DFT results

r²SCAN+D3(BJ) predicts that monoclinic Ga2TeS4 [No. 12] has an avg. NN distance (Te) of 2.694 angstrom and an avg. NN distance (S) of 2.275 angstrom. GGA-PBEsol gives Ag4TeS7 [P1] an avg. NN distance (Te) of 2.352 angstrom. r²SCAN gives triclinic Na2Au2Ba2Te3Se [No. 1] an avg. NN distance (Te) of 2.589 angstrom. HSE06+D3 predicts that monoclinic YHTe2 [No. 11] has an avg. NN distance (Te) of 2.347 angstrom. HSE06 gives triclinic Cu2InBTe3Se [No. 1] an avg. NN distance (Te) of 2.295 angstrom. r²SCAN+D3(BJ) predicts that monoclinic Ga2Te2S3 [No. 12] has an avg. NN distance (Te) of 2.534 angstrom and an avg. NN distance (S) of 2.473 angstrom. r²SCAN predicts that monoclinic PdTe3Se2 [No. 10] has an avg. NN distance (Te) of 2.762 angstrom and an avg. NN distance (Se) of 2.561 angstrom. r²SCAN+D3(BJ) predicts that In2Si2Te3S3 [Cm] has an avg. NN distance (Te) of 2.506 angstrom and an avg. NN distance (S) of 2.134 angstrom.